Calculated properties

We ran HSE06 hybrid DFT on a substitutional carbon impurity at the selenium site in tetragonal ZnMgSe2 (P-4m2) (chemically ordered alloy) (remark: this charge state isn't settled) and found that its distance from the C atom to its nearest neighbour, Se (charge +3) is 1.93 Å, its displacement of the C atom from the lattice site (charge +3) is 2.40 Å, its distance from the C atom to its nearest neighbour, Se (charge +2) is 1.86 Å, its displacement of the C atom from the lattice site (charge +2) is 1.44 Å, its distance from the C atom to its nearest neighbour, Se (charge +1) is 1.96 Å and its displacement of the C atom from the lattice site (charge +1) is 1.35 Å.